DFT results

We ran r2SCAN with semicore states on an O atom (bonded to 1 In, 1 Ga and 1 Zn at 1.79 to 2.16 Å) in amorphous InGaZnO4 (cooled at 270 K/ps) (defect-free, quenched sample 2) (remark: such values missed their lab check; a learned potential made the glass) and found that its C_Q (e²qQ/h) of ¹⁷O is -4.06 MHz.
We ran r²SCAN on an O atom (bonded to 1 Ga and 3 Zn; 3.46 Å from the defect) at interstitial H (charge -1; as a hydroxyl; nearest metals Ga at 2.3 Å, Zn at 2.3 Å, Zn at 2.4 Å, Zn at 2.6 Å and Zn at 2.7 Å) in a-GaZnO (Ga:Zn = 1:2) (remark: such values missed their lab check; a learned potential made the glass; metals trap two of the electrons, and in HSE06 such forms are almost never as stable as charge +1; includes a lasting rearrangement of the glass) and found that its C_Q (e²qQ/h) of ¹⁷O is -1.45 MHz and its EFG tensor asymmetry is 0.62.
We ran r²SCAN on an O atom (bonded to 2 In, 1 Ga and 1 Zn; to 1 In, 1 Ga and 1 Zn without the defect; 3.80 Å from the defect) at an O vacancy holding one H (charge -1; as H on metal; the missing O was bonded to 3 In and 1 Zn; nearest metals In at 2.2 Å, In at 2.2 Å, Zn at 2.3 Å, In at 2.3 Å and Ga at 3.2 Å) in amorphous multicomponent oxide with In, Ga and Zn cations in a mole ratio of 4:2:3 (remark: such values missed their lab check; a learned potential made the glass; it may ionize in a larger cell; metals trap two of the electrons, and in HSE06 such forms are almost never as stable as charge +1) and found that its C_Q (e²qQ/h) of ¹⁷O is -2.66 MHz and its EFG tensor asymmetry is 0.65.
When an O atom (bonded to 2 In and 2 Zn; 3.76 Å from the defect) at an O vacancy (charge +2; the missing O was bonded to 2 In and 2 Zn; nearest metals Zn at 2.1 Å, In at 2.3 Å, In at 2.5 Å, Zn at 3.0 Å and Zn at 3.1 Å) in a-InZnO (In:Zn = 1:1) is calculated with HSE06 on r2SCAN geometries (remark: such values missed their lab check; a learned potential made the glass), the C_Q (e²qQ/h) of ¹⁷O is -2.61 MHz.
We ran HSE06 on r2SCAN geometries on an O atom (bonded to 2 In and 1 Ga; to 2 In, 1 Ga and 1 Zn without the defect; 3.43 Å from the defect) at an O vacancy (charge +2; the missing O was bonded to 2 In and 2 Zn; nearest metals Zn at 2.1 Å, In at 2.1 Å, In at 2.5 Å, Zn at 2.7 Å and Zn at 3.3 Å) in amorphous In-Ga-Zn oxide (In:Ga:Zn = 1:1:2) (remark: such values missed their lab check; a learned potential made the glass) and found that its C_Q (e²qQ/h) of ¹⁷O is 2.63 MHz.
When an O atom (bonded to 3 In; 2.90 Å from the defect) at interstitial H (charge -1; as H on metal; nearest metals In at 1.8 Å, In at 2.0 Å, In at 2.5 Å, In at 3.3 Å and In at 3.7 Å) in amorphous In2O3 is calculated with r²SCAN (remark: such values missed their lab check; a learned potential made the glass; usually not the lowest form at this charge), the C_Q (e²qQ/h) of ¹⁷O is 3.61 MHz and the EFG tensor asymmetry is 0.48.
We ran r²SCAN on an O atom (bonded to 3 Ga at 1.80 to 2.04 Å) in amorphous Ga2O3 (defect-free, quenched sample 3) (remark: such values missed their lab check; a learned potential made the glass) and found that its C_Q (e²qQ/h) of ¹⁷O is 5.57 MHz and its EFG tensor asymmetry is 0.46.
When an O atom (bonded to 3 Ga; 3.97 Å from the defect) at an O vacancy (charge +2; the missing O was bonded to 3 Ga; nearest metals Ga at 1.8 Å, Ga at 2.1 Å, Ga at 2.3 Å, In at 2.8 Å and Ga at 3.3 Å) in amorphous In-Ga-Zn oxide (In:Ga:Zn = 1:4:1) is calculated with HSE06 on r2SCAN geometries (remark: such values missed their lab check; a learned potential made the glass; includes a lasting rearrangement of the glass), the C_Q (e²qQ/h) of ¹⁷O is 5.48 MHz.
When an O atom (bonded to 2 Ga and 1 Zn; 3.09 Å from the defect) at interstitial H (charge -1; as a hydroxyl; nearest metals Zn at 2.6 Å, Ga at 2.6 Å, Ga at 2.7 Å, In at 3.3 Å and In at 3.3 Å) in amorphous multicomponent oxide with In, Ga and Zn cations in a mole ratio of 1:3:2 is calculated with LAK on r2SCAN geometries (remark: such values missed their lab check; a learned potential made the glass; metals trap two of the electrons, and in HSE06 such forms are almost never as stable as charge +1), the C_Q (e²qQ/h) of ¹⁷O is 4.65 MHz.